DFT results

1. (112̄0) As₂CaGa₂ surface [R3̄m, No. 166], 6.1 Å slab: PBEsol (remark: doubtful: it includes the strain energy of another functional's geometry) surface energy 0.9 J/m2
2. (100) Al₂As₃In surface [I4̄m2, No. 119], 8.2 Å slab: PBEsol surface energy 0.7 J/m2
3. (112̄0) Al₂NP surface [R3m, No. 160], 5.2 Å slab: PBE+D3(BJ) (remark: doubtful: it includes the strain energy of another functional's geometry) surface energy 1.1 J/m2
4. (001) rocksalt AgCl surface [Fm3̄m, No. 225], 13.6 Å slab: PW91 (remark: doubtful: it includes the strain energy of another functional's geometry) surface energy 0.1 J/m2
5. Zr4AuP [P4/mcc], (101) surface, 8.3 Å film: PBEsol surface energy 1.8 J/m2
6. (001) rocksalt CNb surface, 13.4 Å slab: LDA (remark: doubtful: it includes the strain energy of another functional's geometry) surface energy 1.8 J/m2; vs lab value: CNb (Fm-3m): mean surface energy = 2.35 J/m²
7. (100) Co₂NiSi₆ surface [Immm, No. 71], 5.7 Å slab: LDA (remark: doubtful: it includes the strain energy of another functional's geometry) surface energy 2.0 J/m2
8. (112̄0) GaInN₃Sc surface [P3m1, No. 156], 6.3 Å slab: PBEsol surface energy 1.9 J/m2